Calculated properties

PH2/CoAl(110) with mixed Al/Co termination was studied in rev-vdW-DF2, where its smallest bond length between P of the adsorbate and Co of the surface equals 2.19 Å, its smallest bond length between P of the adsorbate and Al of the surface equals 2.75 Å and its P-H bond length of the adsorbed species equals 1.43 Å.